| Compound | System | Method | Remark | Result |
|---|---|---|---|---|
| B4 ZnO | interstitial carbon atom | r2SCAN with HSE06 band edges | a lower state may be missing; an unsure finite-size correction; the host's gap may be too narrow | (4+/2+) thermodynamic transition level above the valence band edge 1.19 eV; (4+/2+) thermodynamic transition level below the conduction band edge 1.35 eV |
| amorphous Si3N4 with 4.3×10¹⁴ cm⁻² NH2 and 4.3×10¹⁴ cm⁻² NH | reaction N-H* + Ru(EtCp)2 → N-Ru(EtCp)* + EtCpH (Ru(EtCp)2 = bis(ethylcyclopentadienyl)ruthenium) at a full inhibitor layer of acetylacetone (enol) (bound by Hacac + NH2* → C5H7O2* + NH3; 3.4 per nm²), less one molecule per cell,, lateral cell area: 1.16 nm² | r2SCAN+rVV10 | one patch of a glass that a learned potential made; the slab has a lower form | H–C distance between the reacting atoms in the transition state 1.31 angstrom; Ru–N distance between the reacting atoms in the transition state 2.29 angstrom; N–H distance between the reacting atoms in the transition state 1.39 angstrom; r_TS(Ru–C), shortest of 5 reacting contacts 2.15 angstrom; largest of 5 reacting Ru–C interatomic distances at the saddle point 3.00 angstrom |